At the TM level, a neutral Mg-on-Ni antisite defect (site 4 of 4) in MgZr₃Ni₈ in Cm (relative to the pure elements, supercell of 36 atoms) (remark: doubtful: it includes the strain energy of another functional's geometry) shows an energy of formation of 1.30 eV.
At the r²SCAN-L level, a neutral Y vacancy in CaYAgAl in F-43m (32-atom cell, from the pure elements) (remark: doubtful: it includes the strain energy of another functional's geometry) shows an energy of formation of 2.34 eV.
According to LDA, a neutral K vacancy in K2VBr6 in Fm-3m (36-atom cell, from the pure elements) (remark: doubtful: it includes the strain energy of another functional's geometry) has an energy of formation of 3.88 eV.
At the LDA level, a neutral Si vacancy (next to 10 Mo) in Mo10Si5P in C2 (32-atom cell, from the pure elements) (remark: doubtful: it includes the strain energy of another functional's geometry) shows an energy of formation of 3.32 eV.
At the PBEsol level, a neutral Br-on-Sb antisite defect in Ca₃SbBr₃ in Pm3̄m (relative to the pure elements, supercell of 28 atoms) shows an energy of formation of 0.66 eV.
According to PBEsol, a neutral Ga vacancy (site 6 of 6) in Ga6AlSb7 in Cm (42-atom cell, from the pure elements) has an energy of formation of 1.93 eV.
At the LDA level, a neutral Te-site vacancy (site 2 of 4) in Cd₄ZnSeTe₄ in Cm (relative to the pure elements, supercell of 30 atoms) (remark: doubtful: it includes the strain energy of another functional's geometry) shows an energy of formation of 3.05 eV.
At the PBEsol level, a neutral Y-on-Al antisite defect in Y₃CuGa₂Al₃ in P31m (relative to the pure elements, supercell of 27 atoms) shows an energy of formation of 1.61 eV.
According to HSE06, a neutral Te-on-Se antisite defect (site 3 of 3) in Pb₆Se₅Te in Pmmm (relative to the pure elements, supercell of 24 atoms) (remark: doubtful: it includes the strain energy of another functional's geometry) has an energy of formation of 0.29 eV.
At the PBEsol level, a neutral native Zn interstitial in Sr₄Zn in I4/mmm (in the zinc-rich limit, using a cell of 25 atoms) shows an energy of formation of 0.23 eV.
According to MACE-MPA-0 (machine-learned potential), a neutral Al-on-Ti antisite defect (next to 8 Al, 1 Ta and 3 Ti) in Ti₅TaAl₆ in Cmmm (relative to the pure elements, supercell of 36 atoms) has an energy of formation of 0.35 eV.
At the PBEsol level, a neutral Zn-site vacancy (site 5 of 6) in MgZn₃S₄ in P3m1 (relative to the pure elements, supercell of 48 atoms) shows an energy of formation of 4.31 eV.
At the r2SCAN level, a neutral Ba-site vacancy in BaMg₄GeSi₂ in P4/mmm (relative to the pure elements, supercell of 32 atoms) shows an energy of formation of 3.20 eV.
According to r²SCAN+D4, a neutral native S interstitial in In₇GaSe₆S₂ in P3m1 (relative to the pure elements, supercell of 48 atoms) has an energy of formation of 0.86 eV.
At the PBEsol level, a neutral La vacancy (next to 6 B, 2 La and 12 Ni) in LaNi3GaB in P-31m (36-atom cell, from the pure elements) shows an energy of formation of 1.74 eV.
According to r2SCAN, a neutral Sr vacancy in SrBeAsH in P4/nmm (32-atom cell, from the pure elements) has an energy of formation of 5.56 eV.